Simulation summary

When B on N's site in BN (F-43m) (charge -1, spin 1/2, about C3v symmetry, nucleus: B with 4 B at 1.60 to 1.73 Å, part of the defect and with the most spin) is calculated with PBEsol on HSE06 geometries, the isotropic hyperfine parameter a for ¹¹B is 15.7 MHz, the dipolar hyperfine coupling T of ¹¹B (A∥ = a_iso + 2T) is 29.6 MHz, the nuclear quadrupole coupling constant of ¹¹B is 3.45 MHz and the Voronoi spin population of the atom is 0.330 electrons.